First-principles data

oxygen diffusion toward the stepped Ru(10-15) surface from below, weakest-bound of 15 O adatoms per supercell (14.8 atoms/nm²), from its preferred site 2.15 to 4.3 Å below the surface to its preferred subsurface site in the top 2.15 Å, others still adsorbed by RPBE + harmonic transition-state theory on rescaled rev-vdW-DF2 geometries and vibrations (remark: not checked against measurements) -> log10 of the rate constant in s⁻¹ (200 °C) -1.5, log10 of the rate constant in s⁻¹ (300 °C) 1.1, log10 of the rate constant in s⁻¹ (400 °C) 2.9
outdiffusion of atomic chlorine at the silicon/titanium-terminated Ti5Si3(0001) surface, 2.1 at./nm² of Cl, subsurface-to-surface migration between the most stable sites, starting depth up to 2.15 Å by r²SCAN+rVV10 + harmonic transition-state theory on rescaled rev-vdW-DF2 geometries and vibrations (remark: not checked against measurements; the slab may have a lower magnetic state; run without spin, though it may be magnetic) -> log10 of the rate constant in s⁻¹ (200 °C) -7.8, log10 of the rate constant in s⁻¹ (300 °C) -4.2, log10 of the rate constant in s⁻¹ (400 °C) -1.7